{"compound": "amorphous multicomponent oxide with In, Ga and Zn cations in a mole ratio of 2:1:1", "system": "O atom (bonded to 1 Ga and 3 Zn; 2.89 Å from the defect) at an O vacancy (charge +2; the missing O was bonded to 2 Ga and 1 Zn; nearest metals Zn at 2.0 Å, Ga at 2.2 Å, Ga at 2.3 Å, Ga at 2.5 Å and Ga at 3.3 Å)", "method": "HSE06 on r2SCAN geometries", "remark": "such values missed their lab check; a learned potential made the glass", "¹⁷O NMR quadrupolar coupling parameter C_Q [MHz]": -2.91}
{"compound": "carbon-depositing step CCCCC* → CCCC* + C* on aluminum-terminated Al3Ti(110)", "method": "rev-vdW-DF2", "remark": "not checked against measurements", "ΔEr (each adsorbed species calculated separately) [eV]": 0.71}